reaction Ru(tmm)(CO)3(g) + 11/2 O2(g) → Ru(s) + 7 CO2(g) + 3 H2(g), tmm: trimethylenemethane; optB88-vdW//rev-vdW-DF2 (remark: this method missed its lab check, putting depositions too far uphill); electronic reaction energy -23.07 eV; reaction free energy with each gas at 1 bar (200 °C) -25.13 eV; reaction free energy with each gas at 1 bar (300 °C) -25.48 eV; reaction free energy with each gas at 1 bar (400 °C) -25.84 eV
4H-SiC (0001) surface with the remaining sites H-covered, reaction NH3(g) → NH2* + H* (dissociative adsorption) at two neighbouring top atoms (bare Si and bare Si), 0.98 nm² simulation cell; HSE06-D3(BJ)//r2SCAN+rVV10 (remark: not checked against measurements; its electronic state is in doubt); adsorption energy before reaction (negative if bound) -1.92 eV; reaction energy (from the separated reactants to the product) -3.81 eV
reactant complex of the gas-phase oxidative addition Ir(acac) + NH3 → IrH(acac)(NH2), singlet; acac: acetylacetonate; ωB97M-V//ωB97X-D3(BJ) (remark: not checked against measurements); enthalpy at 298 K relative to the separated reactants -169.5 kJ/mol
HfFCl + Cl⁺ dissociation channel of isolated HfFCl2⁺; ωB97M-V//ωB97X-D3(BJ) (remark: not checked against measurements); dissociation energy at 0 K 10.22 eV
reaction MoO2Br2(g) + 3/2 N2H4(g) → Mo(s) + 3/2 N2(g) + 2 HBr(g) + 2 H2O(g); rev-vdW-DF2 (remark: this method missed its lab check, putting depositions too far uphill); electronic reaction energy 0.31 eV; reaction free energy with each gas at 1 bar (200 °C) -2.00 eV; reaction free energy with each gas at 1 bar (300 °C) -2.41 eV; reaction free energy with each gas at 1 bar (400 °C) -2.81 eV
initially bare MgO(100), after replacing 5.7 O per nm² by 2 Cl each, reaction O(surface) + Cl2(g) → 2 Cl(surface) + 1/2 O2(g), 1.41 nm² cell; RPBE//r2SCAN+rVV10 (remark: not checked against measurements; a rebuilt layer, which a real surface needn't reach); mean reaction energy (from zero up to this coverage) -0.07 eV
amorphous GaZnO_x (Ga/Zn = 5/1), O atom (bonded to 3 Ga; 3.76 Å from the defect) at an O vacancy holding two H (charge +2; as one H on metal and a hydroxyl; the missing O was bonded to 2 Ga and 2 Zn; nearest metals Ga at 1.8 Å, Zn at 2.2 Å, Ga at 2.3 Å, Zn at 2.5 Å and Ga at 3.2 Å); HSE06 on r2SCAN geometries (remark: such values missed their lab check; a learned potential made the glass); quadrupole coupling C_Q of ¹⁷O 4.42 MHz
amorphous InGaZnO4 generated with a cooling rate of 270 K/ps, O atom (bonded to 1 In and 2 Ga; to 2 In and 2 Ga without the defect; 3.65 Å from the defect) at interstitial H (charge -1; as a hydroxyl; nearest metals Ga at 2.6 Å, Zn at 2.6 Å, Ga at 2.7 Å, Zn at 2.7 Å and In at 3.0 Å); HSE06 on r2SCAN geometries (remark: such values missed their lab check; a learned potential made the glass; it may ionize in a larger cell; metals trap two of the electrons, and in HSE06 such forms are almost never as stable as charge +1; includes a lasting rearrangement of the glass); quadrupole coupling C_Q of ¹⁷O 5.86 MHz